Simulation summary

Compound & Symmetry & System & Functional & Result \\
\hline
Sc₂Te₃ (scandium(III) telluride) & No. 71 & (010)-oriented surface, t_film = 11.5 Å & HSE06 & average nearest-neighbor distance 2.844 Å; slab thickness between the outermost nuclei 9.626 Å; minimum atomic pair distance r_min 2.783 Å \\
As1 Cd1 In1 S1(11-20) surface & No. 160 & t_film = 10.6 Å & HSE06 & average nearest-neighbor distance 2.540 Å; slab thickness between the outermost nuclei 9.202 Å; minimum atomic pair distance r_min 2.459 Å \\
Ge2 Sc1 Y2(100) surface & No. 127 & t_film = 7.3 Å & r2SCAN & average nearest-neighbor distance 2.754 Å; slab thickness between the outermost nuclei 6.056 Å; minimum atomic pair distance r_min 2.567 Å \\
BaTiS4 & C2/c & (001) surface, 13.9 Å film & HSE06 & average nearest-neighbor distance 2.311 Å; slab thickness between the outermost nuclei 13.12 Å; minimum atomic pair distance r_min 2.064 Å \\
WMoGe4 & Cmmm & (010) surface, 4.1 Å film & r2SCAN & average nearest-neighbor distance 2.612 Å; slab thickness between the outermost nuclei 2.587 Å; minimum atomic pair distance r_min 2.572 Å \\
Au1 Pt2(0001) surface & No. 164 & t_film = 20.9 Å & r2SCAN & average nearest-neighbor distance 2.803 Å; slab thickness between the outermost nuclei 18.80 Å; minimum atomic pair distance r_min 2.802 Å \\
La2Pt6Zn & - & (0001) film, about 12 Å thick (on the ordered crystal's own axes), with Ir for the outermost Pt & PBEsol & average nearest-neighbor distance 2.652 Å; vertical distance between the top and bottom atoms 9.916 Å; shortest interatomic distance between a substituted site and the remainder of the film 2.544 Å \\
Ca1 Ga2 La1 Pd4(11-20) surface & No. 187 & t_film = 10.9 Å & r2SCAN & average nearest-neighbor distance 2.659 Å; slab thickness between the outermost nuclei 9.049 Å; minimum atomic pair distance r_min 2.519 Å \\
In2 Pd1 Zr1(110) surface & No. 63 & t_film = 8.1 Å & r2SCAN & average nearest-neighbor distance 2.674 Å; slab thickness between the outermost nuclei 6.626 Å; minimum atomic pair distance r_min 2.633 Å \\
As1 Ba1 Ge1(11-20) surface & No. 187 & t_film = 9.2 Å & r2SCAN & average nearest-neighbor distance 2.795 Å; slab thickness between the outermost nuclei 6.830 Å; minimum atomic pair distance r_min 2.473 Å \\
Fe4 Hf3 Ta1(110) surface & No. 123 & t_film = 6.5 Å & r2SCAN & average nearest-neighbor distance 2.642 Å; slab thickness between the outermost nuclei 4.603 Å; minimum atomic pair distance r_min 2.548 Å \\
WAlO4 & P21/c & (010) surface, 6.8 Å film & r2SCAN & average nearest-neighbor distance 1.844 Å; slab thickness between the outermost nuclei 6.494 Å; minimum atomic pair distance r_min 1.797 Å \\
Sn3 Te1(110) surface & No. 123 & t_film = 9.2 Å & r2SCAN & average nearest-neighbor distance 3.007 Å; slab thickness between the outermost nuclei 6.192 Å; minimum atomic pair distance r_min 2.933 Å \\
Pd1 Sr2 & - & (001)-oriented film, thickness ~10 Å, Ca replacing the outermost Sr atoms & PBEsol & average nearest-neighbor distance 3.002 Å; vertical distance between the top and bottom atoms 8.675 Å; shortest interatomic distance between a substituted site and the remainder of the film 2.960 Å \\
YPt2Sn & P63/mmc & (10-10) surface, 3.9 Å film & r2SCAN & average nearest-neighbor distance 2.674 Å; slab thickness between the outermost nuclei 2.458 Å; minimum atomic pair distance r_min 2.653 Å \\
GaTaO₄ (gallium tantalate) & No. 109 & (110)-oriented surface, t_film = 11.6 Å & HSE06 & average nearest-neighbor distance 1.904 Å; slab thickness between the outermost nuclei 11.27 Å; minimum atomic pair distance r_min 1.838 Å \\
VSn2S2Se4 & Cm & sheet, 1 layer & rVV10 & average nearest-neighbor distance 2.566 Å; vertical distance between the top and bottom atoms 3.358 Å; lattice parameter a 3.694 Å; b-axis length 19.81 Å \\
O7 Se1 Te2 & No. 31 & 2D sheet, 2-layer & r²SCAN+D3(BJ) & average nearest-neighbor distance 1.776 Å; vertical distance between the top and bottom atoms 16.98 Å; average interlayer spacing 7.406 Å \\
La1 O1 P1 Zn1(101) surface & No. 129 & t_film = 3.6 Å & HSE06 & average nearest-neighbor distance 2.286 Å; slab thickness between the outermost nuclei 2.016 Å; minimum atomic pair distance r_min 2.233 Å \\
alpha-silver metavanadate(001) surface & - & t_film = 7.9 Å & r2SCAN & average nearest-neighbor distance 1.798 Å; slab thickness between the outermost nuclei 7.722 Å; minimum atomic pair distance r_min 1.629 Å \\
GeSSe & P21/c & sheet, 1 layer & HSE06+D3 & average nearest-neighbor distance 2.264 Å; vertical distance between the top and bottom atoms 3.262 Å; lattice parameter a 6.078 Å; b-axis length 8.426 Å \\
Cu1 Ge1 Si1 Ti1(100) surface & No. 129 & t_film = 5.4 Å & r2SCAN & average nearest-neighbor distance 2.480 Å; slab thickness between the outermost nuclei 3.651 Å; minimum atomic pair distance r_min 2.399 Å \\
ordered Mg₀.₅Hg₀.₅S(010) surface & No. 26 & t_film = 14.0 Å & HSE06 & average nearest-neighbor distance 2.451 Å; slab thickness between the outermost nuclei 11.98 Å; minimum atomic pair distance r_min 2.396 Å \\
B2 HfRu(110) surface & No. 221 & t_film = 13.6 Å & r2SCAN & average nearest-neighbor distance 2.733 Å; slab thickness between the outermost nuclei 11.43 Å; minimum atomic pair distance r_min 2.634 Å \\
Co3 Pd2 Pt1(100) surface & No. 12 & t_film = 10.9 Å & r2SCAN & average nearest-neighbor distance 2.499 Å; slab thickness between the outermost nuclei 9.273 Å; minimum atomic pair distance r_min 2.440 Å \\
TlInF3 & C2/m & (010) surface, 8.7 Å film & r2SCAN & average nearest-neighbor distance 2.184 Å; slab thickness between the outermost nuclei 6.968 Å; minimum atomic pair distance r_min 2.080 Å \\
delafossite ScAgO₂(11-20) surface & - & t_film = 8.0 Å & HSE06 & average nearest-neighbor distance 2.034 Å; slab thickness between the outermost nuclei 6.344 Å; minimum atomic pair distance r_min 1.985 Å \\
Ir2 Rh7(11-20) surface & No. 162 & t_film = 4.6 Å & r2SCAN & average nearest-neighbor distance 2.533 Å; slab thickness between the outermost nuclei 3.343 Å; minimum atomic pair distance r_min 2.506 Å \\
Au2 Cu1 Ta1(110) surface & No. 99 & t_film = 10.1 Å & r2SCAN & average nearest-neighbor distance 2.683 Å; slab thickness between the outermost nuclei 8.388 Å; minimum atomic pair distance r_min 2.607 Å \\
Hg3 S2 Se1(11-20) surface & No. 156 & t_film = 6.3 Å & r2SCAN & average nearest-neighbor distance 2.528 Å; slab thickness between the outermost nuclei 4.767 Å; minimum atomic pair distance r_min 2.476 Å \\
Cu2 La2 O5(100) surface & No. 12 & t_film = 6.1 Å & r2SCAN & average nearest-neighbor distance 2.007 Å; slab thickness between the outermost nuclei 4.323 Å; minimum atomic pair distance r_min 1.872 Å \\
Hg1 Sn1 Yb1(11-20) surface & No. 186 & t_film = 7.2 Å & PBEsol & average nearest-neighbor distance 2.975 Å; slab thickness between the outermost nuclei 5.400 Å; minimum atomic pair distance r_min 2.875 Å \\